DFT results

Crystal & Case & Method & Remark & ΔE of ligand uptake [eV] \\
\hline
(0001) surface of AlN with an F : top-Al ratio of 3 : 4 & reaction Al* + F* + C2H6(g) → Al(C2H5)* + HF(g) at a top Al atom (originally bonded to 3 N and 3 F), 1.33 nm² cell & ωB97M-V//r2SCAN+rVV10 & not checked against measurements; the polar slab has an unscreened field & 1.79 \\
F-terminated m-ZrO$_2$($\bar{1}$11) (18.0 F nm⁻²) & reaction Zr* + F* + Ga(NMe2)3(g) → Zr(NMe2)* + GaF(NMe2)2(g) at a top Zr atom (originally bonded to 6 F; already out on the surface, 6.4 Å from its lattice site), in a rebuilt form of the surface, 1.33 nm² cell & ωB97M-V//r2SCAN+rVV10 & not checked against measurements; includes a rearrangement of the surface; the surface has many rebuilt forms, and lower ones may exist; the surface is metastable, as it has a lower form & -0.01 \\
HfF$_4$(100) slab & reaction Hf* + F* + NH3(g) → Hf(NH2)* + HF(g) at a top Hf atom (originally bonded to 6 F), 1.52 nm² cell & HSE06-D3(BJ)//r2SCAN+rVV10 & not checked against measurements & 0.65 \\
β-PbF2(111) & reaction Pb* + F* + HI(g) → PbI* + HF(g) at a top Pb atom (originally bonded to 7 F), 1.35 nm² cell & RPBE//r2SCAN+rVV10 & not checked against measurements; may include a rearrangement of the surface & 0.53 \\